Within r2SCAN, hexagonal Sc2YAlO6 [P-6m2] is found to have a mass density of 4.082 g/cm3, a nearest-neighbor distance averaged over all atoms of 2.017 Å, an a-axis length of 3.467 Å, a lattice parameter c of 11.79 Å and an average of the 5 shortest interatomic distances from the Y site of 2.113 Å.

zinc-blende indium nitride was studied in PBE, where its mass density equals 6.637 g/cm3, its nearest-neighbor distance averaged over all atoms equals 2.187 Å, its a-axis length equals 5.052 Å and its minimum distance from In to any other atom equals 2.187 Å. As measured, it has a density of 6.97 g/cm³ (cubic, X-ray) and a = 4.98 Å (3C, 298 K).

monoclinic La2AlLuO6 [Pm] was studied in PBE, where its mass density equals 5.679 g/cm3, its nearest-neighbor distance averaged over all atoms equals 2.034 Å, its a-axis length equals 5.863 Å, its b lattice parameter equals 3.857 Å, its lattice parameter c equals 7.962 Å and its lattice parameter β (conventional cell) equals 110.8 degrees.

rhombohedral GaSc2In2N5 [R3m] was studied in PBE, where its mass density equals 6.467 g/cm3, its nearest-neighbor distance averaged over all atoms equals 2.255 Å, its a-axis length equals 3.238 Å, its lattice parameter c equals 38.97 Å and its average of the 6 shortest interatomic distances from the Ga site equals 2.214 Å.

Within PBE, Ni [Fm-3m] is found to have a mass density of 8.947 g/cm3, a nearest-neighbor distance averaged over all atoms of 2.488 Å, an a-axis length of 3.519 Å and an average of the 12 shortest interatomic distances from the Ni site of 2.488 Å. In experiments on it, the density is 8.902 g/cm³ (at STP) and a = 3.524 Å (fcc).

Within PBEsol, rhombohedral Zn5S3Se2 [R3m] is found to have a mass density of 4.711 g/cm3, a nearest-neighbor distance averaged over all atoms of 2.350 Å, an a-axis length of 3.868 Å, a lattice parameter c of 47.41 Å and an average of the 4 shortest interatomic distances from the Zn site of 2.370 Å.

Within r2SCAN, tetragonal lead scandium tantalate [P4/mmm] is found to have a mass density of 9.065 g/cm3, a nearest-neighbor distance averaged over all atoms of 2.145 Å, an a-axis length of 4.056 Å, a lattice parameter c of 8.197 Å and an average of the 6 shortest interatomic distances from the Sc site of 2.065 Å.

Within PBE, rhombohedral BiInGa2O6 [R-3] (R-3 order with 100% unlike pairs) is found to have a mass density of 7.467 g/cm3, a nearest-neighbor distance averaged over all atoms of 2.046 Å, an a-axis length of 5.413 Å and a lattice parameter c of 29.41 Å.

Within PBE, MoNi3Ge2Si2 [Pm] is found to have a mass density of 7.124 g/cm3, a nearest-neighbor distance averaged over all atoms of 2.389 Å, an a-axis length of 5.609 Å, a b lattice parameter of 3.156 Å, a lattice parameter c of 6.234 Å and a lattice parameter β (conventional cell) of 90.67 degrees.

Within rev-vdW-DF2, monoclinic Sn2Pb2SSe3 [Pm] is found to have a mass density of 6.925 g/cm3, a nearest-neighbor distance averaged over all atoms of 2.785 Å, an a-axis length of 4.397 Å, a b lattice parameter of 4.257 Å, a lattice parameter c of 11.80 Å and a lattice parameter β (conventional cell) of 90.11 degrees.

LiCoNbO4 [P4322] was studied in PBEsol, where its mass density equals 4.950 g/cm3, its nearest-neighbor distance averaged over all atoms equals 1.913 Å, its a-axis length equals 5.966 Å, its lattice parameter c equals 8.398 Å and its average of the 6 shortest interatomic distances from the Co site equals 2.053 Å.

LaLuSc2O6 [P-3m1] was studied in LDA, where its mass density equals 6.170 g/cm3, its nearest-neighbor distance averaged over all atoms equals 2.077 Å, its a-axis length equals 3.588 Å, its lattice parameter c equals 12.06 Å and its average of the 6 shortest interatomic distances from the Lu site equals 2.258 Å.

Within PBE, cubic Os3Si [Fm-3m] is found to have a mass density of 17.56 g/cm3, a nearest-neighbor distance averaged over all atoms of 2.639 Å, an a-axis length of 6.095 Å and an average of the 8 shortest interatomic distances from the Os site of 2.639 Å.

Within PBEsol, NdRh3C [Pm-3m] (+1.5% biaxial strain in the (001) plane) is found to have a mass density of 10.48 g/cm3, a nearest-neighbor distance averaged over all atoms of 2.259 Å, a shortest Nd–neighbor distance in the first coordination shell of 2.951 Å, a distance from neodymium to the furthest atom in its first coordination sphere of 2.993 Å and a relative change in the (001) interplanar spacing of -1.417 %.

trigonal Ga2AlSb3 [P3m1] was studied in PBEsol, where its mass density equals 5.135 g/cm3, its nearest-neighbor distance averaged over all atoms equals 2.646 Å, its a-axis length equals 4.332 Å, its lattice parameter c equals 10.58 Å and its average of the 4 shortest interatomic distances from the Sb site equals 2.650 Å.

Na6LiAuS4 [C2/m] was studied in PBEsol, where its mass density equals 2.859 g/cm3, its nearest-neighbor distance averaged over all atoms equals 2.534 Å, its a-axis length equals 13.79 Å, its b lattice parameter equals 6.891 Å, its lattice parameter c equals 6.359 Å and its lattice parameter β (conventional cell) equals 115.4 degrees.